Computed values

TiN(100) (bare) versus OH-terminated a-SiO₂ at 4.1 per nm², initial uptake of MoCl5 after the inhibitor hexafluoroacetylacetone (enol) (100 Pa; a layer with a one-molecule gap in each cell wherever it stays), p_precursor = 10 Pa
functional: transition-state theory on rev-vdW-DF2//r²SCAN+rVV10 (no better than guessing on published processes)
remark: this method missed its lab check on sticking probabilities; first steps on ideal surfaces, not a film's selectivity; one patch of a glass that a learned potential made; the slab has a lower form; this approach missed its lab check on selectivity; uptake on SiO2 may be too low; uptake on TiN(100) may be too high
log10 of the uptake rate ratio, TiN(100) versus SiO₂, 250 °C: 2.0
log10 of the uptake rate ratio, TiN(100) versus SiO₂, 400 °C: 2.5
log10 of the uptake rate ratio, TiN(100) versus SiO₂, 550 °C: 2.8